Computed values

Ti5Mn4 (I4/mmm) was studied in r2SCAN, where its ρ_calc equals 6.00 g/cc, its energy relative to competing phases equals 9 meV per atom, its atomization energy per atom equals 4.14 eV atom⁻¹ and its DOS(E_F) equals 0.80 per eV per atom.
TiV2O6 (Fdd2) was studied in a test of r2SCAN+U's magnetic order (no splitting calculated) (remark: not an altermagnet), where its mean AM spin splitting at the HSE06 level equals 0.000 eV.
Within r2SCAN+rVV10, the (20-1) surface plane of BiInSe2 (C2/m) (remark: perhaps lowered by a distortion) is found to have a surface energy per unit area of 0.39 J m⁻².
KV2O5 (P4/n) was studied in r2SCAN+U, where its mean atomic volume equals 16.8 Å3/atom.